GeZnO2 in Pmc21; WC (remark: doubtful); electron effective mass m* 0.74 mₑ
La2YScO6 in P3m1; PBE (remark: doubtful); electron effective mass m* 1.67 mₑ
ZrTi2GeO8 in P2, +3% strain along [010], no Poisson relaxation; PBE; electron effective mass m* 1.14 mₑ
K2SbNbO6 in Pmm2, -2% (100) biaxial strain; RPBE; electron effective mass m* 0.25 mₑ
Ba4Zr3SnO12 in Im-3m; LDA; electron effective mass m* 0.62 mₑ
Pb2ZrHfO6 in Cm, using the Pb2ZrTiO6 cell parameters; mBJ; electron effective mass m* 0.40 mₑ
monoclinic HfO2 in P21/c, -3% uniaxial strain along [010]; PBE; electron effective mass m* 2.53 mₑ
W4S7Se in Pm; rev-vdW-DF2 (remark: doubtful); electron effective mass m* 0.60 mₑ